First-principles data

* 1T-titanium(IV) selenide, 4 GPa, relaxed from P-3c1: HSE06+D3(BJ) (remark: doubtful: it includes the strain energy of another functional's geometry) enthalpy difference with respect to the R-3m structure -100.3 meV per atom